DFT results

[HSE06] tetragonal Rb₂NaAuH₆ in #139: computed min. direct gap = 2.825 eV